First-principles data

Calculations on Br2 Cs1 Rb1 (space group P4/mmm, #123) with DFT (PBE) yield a bulk modulus B$_{0}$ of 13 GPa.

Calculations on Sr2ZrTiO6 (space group Fm-3m) with DFT (PBEsol) yield a highest Gamma-point phonon wavenumber of the calculated cell of 843.6 cm⁻¹.

Calculations on laffittite (AgHgAsS$_{3}$) with DFT (PBEsol) yield a CBM effective mass of 0.65 mₑ.

Calculations on Cl6 Pb1 Sn1 (space group C2, #5) with optB88-vdW yield a volume per atom of 30.6 Å^3/atom.

With DFT (PBEsol), we obtain for a (100)-oriented C2 Ge1 Si3 surface (space group I$\bar{4}$m2, #119) (8.2 Å film) a γ$_{surf}$ of 1.31 J/m^2.

With r2SCAN+rVV10, we obtain for tantalum-site antimony in Mo1 S4 Ta1 (space group P$\bar{6}$m2, #187) (8.33% Sb) an average DOS within approximately ±0.4 eV of the Fermi level of 0.223 states/eV per atom.

With DFT (PBEsol), we obtain for a (100)-oriented C1 N2 Nb4 surface (space group I$\bar{4}$m2, #119) (4.4 Å film) a mean nearest-neighbor separation of 2.131 Å, a height difference between the highest and lowest nuclei in the film of 2.578 Å and a minimum interatomic distance of 2.076 Å.

With DFT (LDA), we obtain for nitrogen-site oxygen (site 2 of 2) in C1 N3 Ti4 (space group R$\bar{3}$m, #166) (8.33% O) an average DOS within approximately ±0.4 eV of the Fermi level of 0.356 states/eV per atom.